Computed values

Task: estimate the r2SCAN+U result for O6PuRb3Sr2 [C2/m].
Answer: electrons per atom (filled shells, O 2p) 5.1 and band centre from the valence band top (filled shells, O 2p) -1.74 eV

Task: estimate the r²SCAN result for Sr2Rh4GeBi3 [P-4m2].
Answer: mean Bader basin volume (Sr) 19.2 Å³, mean Bader basin volume (Rh) 22.8 Å³, mean Bader basin volume (Ge) 20.2 Å³ and mean Bader basin volume (Bi) 25.9 Å³